DFT results

Within r2SCAN+rVV10, K6NbSbSe8 (space group R3) (remark: doubtful: it includes the strain energy of another functional's geometry) is found to have an E_mix (ref. K3SbSe4 and K3NbSe4, both R3c) of -3.470 meV/atom.